Computed values

compound  space group  case  functional  lowest optical phonon frequency at Γ (imaginary shown as negative) [cm⁻¹]
Sc2HfNbGe2  P-4m2  -  MACE-MPA-0 (machine-learned potential)  93.16
CoNi5  P4/mmm  +1.6% uniaxial strain parallel to [110]  MEAM (force field)  106.3